First-principles data

C5H3ClN2O2 (space group #1), external pressure of 4 GPa by HSE06+D3(BJ) => calculated smallest valence-to-conduction band gap at the same k-point 3.555 eV
Sc2TiVO6 (space group R3) by MACE-MPA-0 (machine-learned potential) (remark: not the ground state) => second-order elastic constant C44 82.47 GPa, VRH Poisson's ratio 0.300, longitudinal sound speed in the polycrystalline material 8.079 km/s, S-wave velocity of the polycrystalline material 4.315 km/s, Debye temperature from elastic constants 636.6 K
PuAl3 (space group #166), uniaxially strained by +3.6% along [11-20], zero transverse strain by DFT (PBEsol) (remark: not the ground state) => DOS within ~0.4 eV of EF 1.718 states/eV per atom, spin polarization ratio near the Fermi energy 72.60 %, maximum site-projected spin moment 4.841 μB, axial stress under uniaxial loading (tensile positive) 4.298 GPa
MnCo4Al2Cd (space group Pmmm), on the lattice of MnCo4Al2In by mBEEF => magnetic moment per atom 0.87 Bohr magnetons per atom